| Compound | Space group | Theory | ΔEf [eV/atom] |
|---|---|---|---|
| C15H12N2O6 | P-1 | r2SCAN+rVV10 | -0.24 |
| FrCuUS3 | Cmcm | r2SCAN+rVV10 | -1.48 |